- the gas-phase dissociative electron attachment e⁻ + NbOBr3 → NbOBr2⁻ + Br: ωB97M-V//ωB97X-D3(BJ) (remark: not checked against measurements) thermochemical threshold Eth(0 K) 1.28 eV
- reaction IrOF4(g) + e⁻ → O⁺(g) + IrF4⁻(g) + e⁻: r2SCAN-D4//ωB97X-D3(BJ) (remark: not checked against measurements) thermochemical threshold Eth(0 K) 12.90 eV
- isolated neutral Be–Sb atom pair, lowest electronic state found, classical scattering by the repulsive part of the potential, by centre-of-mass energy: scalar-relativistic LDA (remark: not checked against measurements) momentum-transfer cross section at 100 eV 2.49 Å², momentum-transfer cross section at 300 eV 1.36 Å², momentum-transfer cross section at 1000 eV 0.600 Å², momentum-transfer cross section at 3000 eV 0.248 Å²
- two-step (AB) thermal ALD of Ir on single-crystal Ir(111), A = IrH(CO)4, B = O3, doses: 10 Pa for 2 s then 100 Pa for 10 s, with 5 s purges: a mean-field microkinetic model on RPBE//rev-vdW-DF2 (worse than guessing on published processes) (remark: this model missed its lab check; the model has no sink for the precursor's carbon, so any that stays limits growth; saturation is unsure, as dense layers rebuild the surface; unlimited, CVD-like growth from an endless supply of gas) net growth per cycle (GPC) of Ir at 100 °C 4.9 atoms/nm²
- B20 AlPt in P213, r2SCAN structure: PBEsol + Boltzmann transport with a constant mean free path (remark: the same calculation in r2SCAN missed its lab check) normal Hall coefficient at 295 K (low field, negative for n-type conduction) 15.7 ×10⁻¹⁰ m³/C
- single Ga adatom on freestanding graphene with a trivacancy (V3), at the transition state for passing through: r2SCAN+rVV10 (remark: the spin state depends on the k-mesh; the path didn't fully converge) Hirshfeld atomic spin moment, Ga 0.00 Bohr magnetons, total magnetization 0 Bohr magnetons
- bimolecular gas-phase exchange Ga(CH3)3 + Si2H6 → GaH(CH3)2 + CH3SiH2SiH3: ωB97M-V//ωB97X-D3(BJ) quantum tunnelling correction factor at 100 °C from the Eckart model for the highest transition state 1.1, quantum tunnelling correction factor at 200 °C from the Eckart model for the highest transition state 1.1, quantum tunnelling correction factor at 300 °C from the Eckart model for the highest transition state 1, quantum tunnelling correction factor at 400 °C from the Eckart model for the highest transition state 1
- tetragonal SnO2 (P42/mnm) doped with 8.6×10²⁰ cm⁻³ F (1.56% of the O sites), periodic array of neutral dopants, at the undoped r2SCAN lattice, no spin-orbit coupling: LAK on r2SCAN geometries (remark: not checked against measurements) electron–dopant coupling strength (RMS matrix element × cell volume, Δk = 0.66 Å⁻¹, 1.28 eV from the CB edge) 59 eV Å³
- a free-standing (100) film of 6 cation layers cut from polar orthorhombic (Pca21) HfO2, polar axis c, with 2 NH3 taken up on each face per 25 Å² cell: r2SCAN+rVV10 (remark: not checked against measurements; it may have no barrier to the lower form; only metastable) average Bader charge on the cations of cation plane 1, counting inwards from the surface (mean of the two sides) 2.61 e, average Bader charge on the cations of cation plane 2, counting inwards from the surface (mean of the two sides) 2.66 e, average Bader charge on the cations of cation plane 3, counting inwards from the surface (mean of the two sides) 2.66 e
- zinc-blende AlAs in F-43m, interstitial Zn, with the pure elements as reservoirs: HSE (remark: a lower state may be missing; not checked against measurements) defect formation energy with EF halfway between the VBM and CBM 2.10 eV, defect charge state q (EF at midgap) 2 e, defect formation energy at the valence band maximum (q = +2) 0.01 eV, defect formation energy at the valence band maximum (q = 0) 2.65 eV
- Au2PbP2 in Cmcm, r2SCAN structure, axes a < c < b: PBEsol + Boltzmann transport with a constant mean free path (remark: not checked against measurements) [ρ(B) − ρ(0)]/ρ(0) (orbital, B ⊥ J, mean of three axes, Bλ = 100 T nm) 1.7 %, [ρ(B) − ρ(0)]/ρ(0) (orbital, B ⊥ J, mean of three axes, Bλ = 1000 T nm) 39 %, orbital Δρ/ρ (B ∥ I, three-axis average, Bℓ = 100 T nm) 0.66 %, orbital Δρ/ρ (B ∥ I, three-axis average, Bℓ = 1000 T nm) 12 %
- Ru(0001) slab with an ordered (2×2) overlayer of O adatoms in threefold hcp positions (¼ monolayer), surface Ru atom (bonded to 9 Ru, and to Cl of the adsorbate; 1.2 Å below the adsorbate-free surface's top heavy atom) beside intact adsorbed MoOCl4, coverage 0.99 per nm²: r2SCAN+rVV10 (remark: at best metastable, as a reacted form is lower) shortest Ru–Ru bond length 2.59 Å, max. Ru-Ru bond distance 2.74 Å, Ru–Cl bond length to the adsorbate 2.45 Å
- formation of [Si(C2H4NO2)2(OH)3]⁻ and H2O from [Si(C2H4NO2)(OH)4]⁻ and C2H5NO2 in aqueous media, ligand, in any protonation state: glycinate: ωB97M-V/C-PCM//B3LYP-D4 with no outer waters (remark: not checked against measurements, and ωB97M-V/SMD's mean absolute error on binding constants is 8.1 log units) decimal logarithm of the equilibrium constant K at 25 °C -2.9
- gaseous AsH(vinyl), name: hydrido(vinyl)arsenic: ωB97M-V without VV10//ωB97X-D3(BJ) total dipole moment 0.87 D
- amorphous indium-zinc oxide (1:2 In:Zn), In atom (bonded to 5 O and 1 H; to 5 O without the defect; 1.96 Å from the defect) at interstitial H (charge -1; as H on metal; nearest metals Zn at 1.6 Å, In at 2.0 Å, Zn at 2.3 Å, Zn at 2.8 Å and In at 3.3 Å): LAK on r2SCAN geometries (remark: such values missed their lab check, which had only other elements; a learned potential made the glass; usually not the lowest form at this charge) ¹¹⁵In C_Q 154 MHz
- α-quartz SiO2, oxygen–silicon divacancy (v_O–v_Si), charge +1, spin 1/2, about C1 symmetry, nucleus: O with 1 O at 1.32 Å and 1 Si at 1.89 Å, 1.32 Å from the atom with the most spin: DD-PBE0 on HSE06 geometries (remark: this charge is never the stable one) isotropic part of the ¹⁷O hyperfine tensor -66.4 MHz, axial component of the ¹⁷O hyperfine tensor, (A∥ − A_iso)/2 -79.7 MHz, ¹⁷O quadrupolar coupling constant CQ -14.9 MHz, spin density integrated over the atom's Voronoi cell 0.434 electrons
- regular Sn-Al bond near the interface of amorphous Al2O3 on SnO(001), 0.7 Å into the SnO from interface 1: HSE06+D3(BJ) (remark: one site in one model; shallow levels aren't counted) equilibrium defect charge state across the full band gap of SnO 0.00 e
- diamond cubic Si in Fd-3m, interstitial Cd, charge +1, spin 1/2, about Td symmetry, nucleus: Cd with 10 Si at 2.53 to 2.80 Å, part of the defect and with the most spin: PBEsol on HSE06 geometries (remark: this charge is never the stable one; probably depends on the cell's size) spin density integrated over the atom's Voronoi cell 0.118 electrons
- dissociative ionization of gaseous Zr(OH)3 to Zr(OH)2⁺ + OH + 2e⁻ by electron impact: CCSD(T)//ωB97X-D3(BJ) (remark: not checked against measurements) thermochemical threshold Eth(0 K) 11.94 eV
- gas-phase dissociative electron attachment e⁻ + HfCp2(OH) → HfCp2 + OH⁻: r2SCAN-D4//ωB97X-D3(BJ) (remark: not checked against measurements; a ground state's spin is unsure) thermochemical threshold Eth(0 K) 3.81 eV
- indium- and vanadium-doped TiO2 anatase (1 In and 1 V in place of titanium in 8 formula units), lowest arrangement found, stress-free, space group Cmm2, the ideal anatase cell's axes a ≤ b: r2SCAN+rVV10 (remark: this method missed its lab check; the cell is polar, so this may be a frozen ferroelectric's response) soft-mode frequency (E ∥ a) 64 cm^-1, polar soft-mode frequency ωSM along b 241 cm^-1, soft-mode frequency ωs in the c direction 348 cm^-1, fraction of the a-axis ionic permittivity due to the soft mode 0.53, ratio of the soft-mode dielectric strength to the ionic permittivity along b 0.62, Δε_soft/ε_ion along c 0.32
- phosphorus-doped oxide (PSG) with 1 P per 8 Si (Si32P4O74 cell), reaction P-O + NH3 → P-NH2 + H-O of one molecule with one P-O bond, at one 1.59 Å bond picked for a low transition state, with the attacked P bonded to 4 O, and the leaving O to 2 P at an angle of 132° to the bond: rev-vdW-DF2 on r2SCAN+rVV10 geometries (remark: not checked against measurements; the glass is a bond-switching model) reactant complex energy with respect to the isolated molecule and the empty glass -0.25 eV
- gaseous WF2(OH), name: difluoro(hydroxo)tungsten: PBE0-D3(BJ)//ωB97X-D3(BJ) (remark: a ground state's spin is unsure) electronic energy of the doublet relative to the quartet 0.20 eV
- wz-GaN:Mg,Si with 8.33% Mg and 8.33% Si as percentages of all cation sites, (0001) film at -2% biaxial strain, one quasi-random Ga40Mg4Si4N48 cell, single domain: r2SCAN+rVV10 (remark: not checked against measurements) stiffness coefficient C11 388 GPa, stiffness coefficient C12 163 GPa, stiffness coefficient C13 106 GPa, stiffness coefficient C33 425 GPa, stiffness coefficient C44 90 GPa
- gas-phase abstraction Ir(EtCp)(chd) + CH3 → Ir(cyclo[C(CHCH3)CHCHCHCH])(chd) + CH4, chd: 1,3-cyclohexadiene: r2SCAN-D4//ωB97X-D3(BJ) (remark: the same calculation in ωB97M-V missed its lab check on transition metals' reaction enthalpies) reaction enthalpy ΔHr (298 K) -70.7 kJ/mol
- an O dangling bond (backed by one Si) near the interface of SiO2 on the polar faces of 4H-SiC, 3.3 Å into the amorphous SiO2 from interface 1, the Si face, (0001), of 4H-SiC against SiO2: HSE (remark: one site in one model; this method missed its lab check) (0/-1) charge transition level above the VBM of 4H-SiC 1.09 eV
- single V adatom on a free-standing pristine 1H-MoS2 monolayer: RPBE on r2SCAN+rVV10 geometries (remark: the same calculation in r2SCAN+rVV10 missed its lab check) depth of the deepest binding site below the free-atom energy (positive if bound) 2.02 eV, transition-state energy relative to the isolated atom, for passage through the sheet 0.46 eV
- the reaction CHCHCH* → C2H2* + CH* on Si-terminated tetragonal MoSi2(112): r2SCAN+rVV10//rev-vdW-DF2 (remark: the same calculation in rev-vdW-DF2 missed its lab check; the surface itself rearranges) energy barrier for the surface reaction from the adsorbed initial state 1.17 eV
- P4mm PbTiO3(001) ferroelectric capacitor with RuO2-terminated SrRuO3(001) top and bottom electrodes in short circuit, 17 cation planes thick, ending in PbO, cubic perovskite SrRuO3 strained to fit the film, abrupt single-domain model, with Ba in place of all the outermost cations at its top interface, polarized away from the top interface, planes counted from the interface that the polarization points away from: r2SCAN+rVV10 (remark: not checked against measurements) mean cation Bader charge q_Bader in cation plane 7 1.44 e, mean cation Bader charge q_Bader in cation plane 8 2.31 e, mean cation Bader charge q_Bader in cation plane 9 1.44 e, mean cation Bader charge q_Bader in cation plane 10 2.31 e, mean cation Bader charge q_Bader in cation plane 11 1.44 e, mean cation Bader charge q_Bader in cation plane 12 2.31 e
- TaN in P-6m2, nickel diffusion by exchange with a vacancy, on N's site, paired with a vacancy of N: RPBE on r2SCAN geometries (remark: the same calculation in r2SCAN missed its lab check; may not be converged with the cell's size) Q at fixed vacancy concentration 1.85 eV
- a free-standing (101) film of 10 cation layers cut from tetragonal (P42/nmc) ZrO2, indexed on a 3.6 × 3.6 × 5.2 Å cell, bare: LDA on r2SCAN+rVV10 geometries (remark: not checked against measurements) surface energy γ (mean of both faces) 1.42 J m-2, excess energy over the monoclinic bulk crystal (space group P21/c) 256.4 meV per cation, bulk energy of the parent phase with respect to monoclinic P21/c bulk 54.7 meV per cation, absolute vacuum-level difference between the two surfaces 0.00 eV
- hexagonal La2O3 in P-3m1, Cr on La's site, in its lowest form at each charge: DD-r2SCAN (remark: the supercell may bias an open shell's anisotropy; not checked against measurements) lowest principal value of the force dipole tensor at defect charge q = 0 (positive when it dilates the crystal) -10.1 eV, intermediate eigenvalue of the elastic dipole tensor in charge state 0 (positive for lattice expansion) -7.1 eV, maximum eigenvalue of the elastic dipole tensor Pij for q = 0 (positive = expansive) -0.1 eV